| Formula | Case | Theory | Remark | Energy change on moving the solute from a substitutional site in bulk Si to the segregation site [eV] |
|---|---|---|---|---|
| As substituting for Si at the Σ5 (210)[001] symmetric tilt grain boundary in diamond-cubic Si | substituting for Si 0.8 Å from the boundary plane, charge +1, one solute atom per 0.99 nm² | r2SCAN | not checked against measurements; no finite-size charge correction | -0.14 |